{"formula": "amorphous InGaZnO4 with a low mass density of 5.24 g cm⁻³", "case": "O atom (bonded to 2 Ga and 1 Zn; 3.88 Å from the defect) at interstitial H (charge -1; as H on metal; nearest metals Ga at 1.5 Å, Zn at 2.7 Å, Ga at 2.8 Å, Ga at 3.0 Å and In at 3.0 Å)", "xc": "HSE06 on r²SCAN geometries", "remark": "such values missed their lab check; a learned potential made the glass; usually not the lowest form at this charge", "¹⁷O QCC (C_Q) [MHz]": 5.02}